[Bi(CH3N5)(OH)2(H2O)3]⁺ cation in water, distorted octahedral, singlet, ligand bound by 1 ring N, protonated at ring N; ligand, in any protonation state: 5-aminotetrazolate by B3LYP-D4/C-PCM with no outer waters => highest harmonic frequency 3840 cm^-1
[WO2(C7H4O3)(OH)(H2O)]⁻(aq), distorted octahedral, singlet, ligand bound by 1 carboxyl O and 1 phenolic O; ligand, in any protonation state: salicylate by B3LYP-D4/C-PCM with no outer waters => highest harmonic frequency 3834 cm^-1